{"compound": "Al2ZnNiIr2Ta3", "space_group": "Amm2, #38", "method": "MACE-MPA-0 (machine-learned potential)", "Voigt–Reuss–Hill shear modulus [GPa]": 77.20, "Young's modulus (Voigt–Reuss–Hill average) [GPa]": 205.5, "Hill-averaged Poisson ratio": 0.331, "polycrystalline longitudinal sound velocity [km/s]": 4.774, "isotropic aggregate V_S [km/s]": 2.399, "Θ_D (elastic) [K]": 323.3}